The etch step (*O)3SiF + CF4(g) → (*O)2SiF2 + *OCF3 (CF4 breaking the Si-O back bond) on amorphous SiO2 with 4.1 F per nm² (at the Si that starts bonded to F at 1.56, O at 1.61, O at 1.62 and O at 1.64 Å, whose 1.64 Å bond breaks, 1.45 nm² cell) was studied in r²SCAN+rVV10 (remark: one patch of a glass that a learned potential made; one site of one small amorphous model; the surface is metastable, as it has a lower form; so low a frequency is only rough), where its lower bound on the wavenumber of the unstable (imaginary) mode at the TS equals 175 cm-1.
The reaction O-H* + WCl6 → O-WCl5* + HCl (first ligand exchange) on α-Al$_{2}$O$_{3}$(0001) hydroxylated to 15.3 bridging OH/nm² (1.37 nm² supercell) was studied in r²SCAN+rVV10 (remark: the saddle covers only a later part of the step; so low a frequency is only rough), where its lower bound on the magnitude of the unstable-mode frequency at the transition state equals 98 cm-1.